DFT results

PBE predicts that FePtNi3 (I4mm, tetragonal) (ε_biax = +2% in the (001) plane) has a magnetic moment of 1.0 μB/atom.